Calculations on the neutral complex [InCl₂(OH)(H₂O)₃] in water (octahedral coordination, spin singlet) with B3LYP-D4/C-PCM with 12 explicit outer waters yield an average In–Cl bond length of 2.516 Å, an average In–O(hydroxide) bond length of 2.122 Å, an average In–OH₂ bond length of 2.269 Å, a count of donated hydrogen bonds to outer-sphere water of 7 and a total number of HBs accepted from the outer solvating waters of 5. With r2SCAN meta-GGA, we obtain for an In atom (neighbours O at 2.05, 2.06, 2.07 and 2.11 Å; nearest metal Ga at 2.89 Å; 2.97 Å from the defect) at an O vacancy (charge +2; the missing O was bonded to 2 In and 2 Zn; nearest metals Zn at 1.9 Å, Zn at 2.3 Å, In at 2.3 Å, In at 3.0 Å and Zn at 3.3 Å) in amorphous InGaZnO4 of low density (4.75 g/cm³) (remark: not checked against measurements; a learned potential made the glass; the structure isn't a minimum in HSE06; includes a lasting rearrangement of the glass; without the cell's charged background, about 0.2 eV higher per unit of positive charge; with the core hole its sign may differ) an In 1s XPS binding energy shift (initial-state approximation) referenced to the mean of all In sites in the defect-free film of 0.06 eV and a change in the atom's initial-state In 1s binding energy on introducing the defect of 0.47 eV. With HSE06 ΔSCF on r²SCAN geometries, we obtain for a Ga atom (with a share of the trapped electrons; neighbours O at 1.86, 1.86 and 2.10 Å; nearest metal Ga at 2.38 Å; 2.36 Å from the defect) at interstitial H (charge -1; as a hydroxyl; nearest metals Ga at 2.4 Å, Ga at 2.4 Å, Ga at 2.5 Å, Ga at 2.5 Å and Ga at 2.6 Å) in amorphous Ga-Zn oxide (Ga:Zn = 2:1) (remark: not checked against measurements; a learned potential made the glass; metals trap two of the electrons, and in HSE06 such forms are almost never as stable as charge +1; without the cell's charged background, about 0.2 eV higher per unit of positive charge) a Ga 2p chemical shift in binding energy, referenced to the average of all Ga sites in the defect-free film of -0.20 eV. With r²SCAN+rVV10, we obtain for hydroxylated wurtzite ZnO(0001) with 5.6 bridging OH per nm², after adsorbing 5.5 HCl per nm² (periodic surface cell, 1.08 nm² in area) (remark: a rebuilt layer, which a real surface needn't reach; the polar slab has an unscreened field) a mean Bader charge of added Cl bonded to 1 Zn of -0.65 e and a mean Cl-Zn bond length for added Cl bonded to 1 Zn of 2.240 Å. Calculations on the gas-phase reaction [Al(NHMe)3]2 → 2 Al(NHMe)3 with ωB97M(2)//PBE0-D3(BJ) (remark: not checked against measurements) yield a heat of dissociation at 298 K of 219.6 kJ/mol. Calculations on the complex formed by an oxygen vacancy and hydrogen in an interstitial position in β-Ga₂O₃ (C2/m) (at the O site with 3 Ga neighbors (average distance 1.91 Å), spin moment 1 μB in the +2 charge state and 0 μB in the +1 charge state, with the +1 charge state in a metastable structure) with HISS (remark: one charge is never the lowest (negative U); the pair isn't bound at some charges; such values missed their lab check) yield a Franck–Condon relaxation energy in charge state +2 after a vertical transition from charge state +1 of 1.46 eV, a Huang-Rhys parameter for charge state +2, from the relaxed geometry of charge state +1 of 48, an effective vibrational quantum ħΩ at charge +2 along the generalized coordinate Q between charge states +2 and +1 of 26 meV, a Franck–Condon relaxation energy in charge state +1 after a vertical transition from charge state +2 of 1.37 eV, a Huang-Rhys parameter for charge state +1, from the relaxed geometry of charge state +2 of 45 and an effective vibrational quantum ħΩ at charge +1 along the generalized coordinate Q between charge states +2 and +1 of 26 meV. With ωB97M-V//ωB97X-D3(BJ), we obtain for gaseous C7H5O2 (SMILES [O]C(=O)c1ccccc1) (remark: not checked against measurements) an adiabatic ionization potential with rearrangement of the cation of 7.31 eV. Calculations on an In atom (bonded to 6 O at 2.11 to 2.53 Å) in amorphous In₂O₃ (defect-free, melt-quenched sample 4) with LAK on r²SCAN geometries (remark: such values missed their lab check, which had only other elements; a learned potential made the glass) yield a ¹¹⁵In quadrupole coupling C_Q (eQV_zz/h) of 250 MHz. With r²SCAN-D4//ωB97X-D3(BJ), we obtain for the gas-phase ion-pair formation e⁻ + RhCp(C2H4) → Rh(C2H4)⁺ + Cp⁻ + e⁻ (remark: not checked against measurements) a thermodynamic energy threshold E_thr at 0 K of 8.75 eV. Calculations on carbon in an interstitial position in GaAs (charge 0, spin 1, about Cs symmetry, nucleus: As with 4 Ga at 2.43 to 2.45 Å, 3.48 Å from the atom with the most spin, mean of 4 alike) with DD-PBE0 on HSE06 geometries yield a CQ(⁷⁵As) of -13.6 MHz and a Voronoi atomic spin population ρ of 0.032 electrons. With LAK on r²SCAN geometries, we obtain for an O atom (bonded to 3 In and 1 Zn; 2.77 Å from the defect) at an O vacancy holding one H (charge -1; as H on metal; the missing O was bonded to 4 In; nearest metals In at 1.7 Å, In at 1.9 Å, In at 2.2 Å, In at 3.1 Å and In at 3.7 Å) in non-crystalline In–Ga–Zn oxide with [In]:[Ga]:[Zn] = 10:1:1 (remark: such values missed their lab check; a learned potential made the glass; it may ionize in a larger cell; metals trap two of the electrons, and in HSE06 such forms are almost never as stable as charge +1) a ¹⁷O quadrupole coupling constant (C_Q) of -2.35 MHz. With transition-state theory on r²SCAN+rVV10, we obtain for trimethylamine adsorbed on a-Al₂O₃ (7.2 OH/nm²) (1.11 nm² of surface per supercell) (remark: not checked against measurements; one patch of a glass that a learned potential made; the slab has a lower form) an activation energy of non-dissociative desorption at 250 °C (Arrhenius) of 1.25 eV, a log10 of the desorption prefactor of the molecularly adsorbed species in s⁻¹ at 250 °C of 17.4, a log10(k_des/s⁻¹) for molecular desorption at 150 °C of 2.5, a log10(k_des/s⁻¹) for molecular desorption at 250 °C of 5.3, a log10(k_des/s⁻¹) for molecular desorption at 350 °C of 7.3 and a log10(k_des/s⁻¹) for molecular desorption at 450 °C of 8.6. With CCSD(T)-corrected RPA+rSE//r²SCAN+rVV10, we obtain for SiMe3Cl adsorbed on α-cristobalite SiO2(101) with 4.9 Si-CH3 per nm² (coverage 0.61 × 10¹⁴ cm⁻², molecular state) (remark: not checked against measurements) an adsorption energy E_ads (negative = exothermic) of -0.29 eV. Calculations on Pca2₁ ZrO₂ with 3.12% Co on cation sites, compensated by vacancies on 1.56% of O sites (at zero stress, one Zr₃₁CoO₆₃ SQS realization, spatially uniform switching, roles of polar and spacer layers exchanged) with DFT-LDA (remark: the same calculation in r2SCAN+rVV10 missed its lab check; real films switch at far lower fields) yield a forward-switching intrinsic Ec, from the steepest gradient of the energy–polarization path of 9.0 MV/cm and a backward intrinsic coercive field (maximum-slope estimate from the switching path) of 6.8 MV/cm. Calculations on tin incorporated at one Si lattice site 4.1 Å beneath the NbSi₂(101̄2) surface (Si-terminated) with BEEF-vdW on rescaled rev-vdW-DF2 geometries (remark: the same calculation in rev-vdW-DF2 missed its lab check on pure metals) yield an E_f(Sn_Si) with μ_Sn from solid α-Sn and μ_Si from solid Si of 1.65 eV. With PBEsol + transition-state theory with r²SCAN vibrations, we obtain for CuAl (C2/m) (0.2 at.% excess Cu, monoclinic angle β = 125°) (remark: the same calculation in r2SCAN missed its lab check on diffusion in compounds; leaves out a mechanism that could be faster; a lower path may exist) an Arrhenius activation energy of the a-axis net-transport diffusion coefficient (not the tracer one) of Cu at 300 °C of 1.89 eV, a log10 of the mass-transport (non-tracer) diffusion coefficient of Cu along the a axis in cm²/s at 100 °C of -25.5, a log10 of the mass-transport (non-tracer) diffusion coefficient of Cu along the a axis in cm²/s at 300 °C of -16.5 and a log10 of the mass-transport (non-tracer) diffusion coefficient of Cu along the a axis in cm²/s at 400 °C of -14.0. Calculations on the Al adatom on RhAl(111) (CsCl prototype, Al-terminated) (unreconstructed surface, lowest-energy termination) with RPBE (remark: not checked against measurements; this ideal face wouldn't be stable in equilibrium) yield an E_f,eff (300 °C, stoichiometric bulk reference) of 0.13 eV. Calculations on tantalum substituting for hafnium in o-HfO₂ (Pca2₁) (total magnetization (μB): 1 for q = -4, 0 for q = -5) with HISS (remark: an unsure charge correction) yield a ΔQ in the one-dimensional configuration coordinate diagram (-4/-5) of 2.65 amu^½ Å and a max. atomic displacement, -4/-5 of 0.14 Å. With DFT (PBEsol), we obtain for tetragonal P42/nmc ZrO₂ with Ti substituting 18.8% of the cations (no applied stress, one SQS realization with cell contents Zr₂₆Ti₆O₆₄) (remark: the same calculation in r2SCAN+rVV10 missed its lab check; the tetragonal cell is distorted, and is tetragonal only on average) a direction-averaged clamped-strain static permittivity of 43.0, a smallest eigenvalue of the static εr tensor at zero strain change of 21.0, an intermediate principal static κ at fixed strain of 51.1 and a maximum principal value of the clamped static dielectric tensor (constant strain) of 56.8. Calculations on a C atom (bonded to 2 H, and to 2 Si of the surface) of intact adsorbed CH2 on H/Si(100)-(2×1) (1 ML, one H per dimer atom) (coverage = 0.85/nm2) with PBEsol ΔSCF on r²SCAN+rVV10 geometries (remark: at best metastable, as a reacted form is lower; a bond of the surface opens) yield a C 1s core ionization energy (relative to the vacuum level of the surface with no adsorbate, calibrated using one experimental peak) of 287.62 eV. Calculations on *(CH₃)₃CNH₂ + *O → *CH₃C(CH₂)(CH₃)NH₂ + *OH on Mo(110) with RPBE//rev-vdW-DF2 (remark: not checked against measurements) yield a ΔE of reaction with adsorbates at infinite separation of 0.86 eV. Calculations on an O atom (bonded to 3 Hf at 2.11 to 2.25 Å and 2 Ru at 2.22 to 2.42 Å; 1.9 Å into the amorphous HfO2 from the electrode's outer plane) in a stack of Ru(0001)/a-HfO₂/Ru(0001) with r²SCAN ΔSCF (remark: atoms' shifts narrowly missed their lab check; one small model of the interface; the stack has a lower, rebuilt form; the shift's zero is unsure by a few tenths of an eV) yield an O 1s core-level shift with respect to the mean binding energy in a-HfO₂ 3–5.5 Å from the metal of 0.53 eV. Calculations on the formation of SiH₂* and iPr-amd* from SiH₂N(C(CH₃)(NCH(CH₃)₂))(CH(CH₃)₂)* on the CoSi₂(110) surface terminated by Co and Si atoms (iPr-amd: N,N'-diisopropylacetamidinate) with optB88-vdW//rev-vdW-DF2 (remark: the same calculation in rev-vdW-DF2 missed its lab check; the barrier may be too low, as DFT didn't follow the whole path) yield an energy barrier for the surface reaction from the adsorbed initial state of 0.50 eV. Calculations on the Cr + Se system (two neutral atoms in free space) (lowest-energy state found, separate α and β spatial orbitals) with scalar-relativistic Hartree-Fock (remark: unlike r2SCAN's) yield a difference between the numbers of majority- and minority-spin electrons at 1.3 Å of 6 and a difference between the numbers of majority- and minority-spin electrons at 1.4 Å of 6.